Calculated properties

When Nb-site Sb in 3R-NbS2 (8.33% Sb substitution) is calculated with r²SCAN+D3(BJ), the a-axis length is 3.352 Å, the c-axis lattice parameter is 18.18 Å, the average bond length at the dopant site (6 nearest neighbors) is 2.599 Å and the relative change in mean atomic volume is 1.516 %.

When an ultrathin sheet of Se2Ta (P63/mmc, hexagonal) (3-layer) is calculated with PBE+D3(BJ), the mean NN distance is 2.596 Å, the z_max − z_min of the atomic positions is 16.08 Å and the average layer spacing d_avg is 6.354 Å.

When the (100) facet of AlCo2Ni (I4/mmm, tetragonal) (d_slab = 5.3 Å) is calculated with PBE, the magnetic moment is 0.81 μB per atom.

We ran PBE on the (110) facet of CuAu-type NiPt (d_slab = 7.7 Å) and found that its surface energy is 2.04 J/m².